Simulation summary

trigonal Cu$_{3}$GaBr$_{2}$Cl$_{4}$ in P31m by r2SCAN with spin-orbit coupling -> valley splitting of the valence edge in r2SCAN 0.000 meV